[PBE] hexagonal Nb3AlC2 in #194: D(E) averaged from about 0.4 eV below to about 0.4 eV above EF = 0.286 states/eV per atom
[AM05] TaNbC2 in P-6, at 7.5 GPa: D(E) averaged from about 0.4 eV below to about 0.4 eV above EF = 0.531 states/eV per atom
[r2SCAN] tetragonal RbFe2Bi2 in #139, FM ordering: D(E) averaged from about 0.4 eV below to about 0.4 eV above EF = 0.450 states/eV per atom, spin polarization near EF = -22.88 %, highest spin moment of any atom = 2.716 μB
[PBEsol] monoclinic Nb3CN2 in #12: D(E) averaged from about 0.4 eV below to about 0.4 eV above EF = 0.374 states/eV per atom
[r2SCAN] Ti6C5N in P-3m1: D(E) averaged from about 0.4 eV below to about 0.4 eV above EF = 0.185 states/eV per atom
[PBE] tetragonal Sr2NiTeO6 in #124 (remark: not the ground state): D(E) averaged from about 0.4 eV below to about 0.4 eV above EF = 0.265 states/eV per atom, spin polarization near EF = -50.70 %, highest spin moment of any atom = 1.232 μB, ΔE vs. I4/m order = 86.72 meV per atom
[PBEsol] monoclinic Be2CuZnAl2 in #6: D(E) averaged from about 0.4 eV below to about 0.4 eV above EF = 0.242 states/eV per atom
[PBE+D3(BJ)] HfVS4 in C2/m, spins alternating (110) planes (remark: doubtful): D(E) averaged from about 0.4 eV below to about 0.4 eV above EF = 0.563 states/eV per atom
[r²SCAN+rVV10] orthorhombic ordered Hf0.375Ti0.625Si in #25: D(E) averaged from about 0.4 eV below to about 0.4 eV above EF = 0.470 states/eV per atom
[PBEsol] monoclinic HfW2TiO8 in #6, external pressure of 8 GPa: D(E) averaged from about 0.4 eV below to about 0.4 eV above EF = 0.366 states/eV per atom
[PBE+D3(BJ)] trigonal NbWTa2Se8 in #156, external pressure of 6 GPa (remark: doubtful): D(E) averaged from about 0.4 eV below to about 0.4 eV above EF = 0.520 states/eV per atom
[PBEsol] trigonal ordered Sn0.25Si0.25Ge0.5 in #157: D(E) averaged from about 0.4 eV below to about 0.4 eV above EF = 0.098 states/eV per atom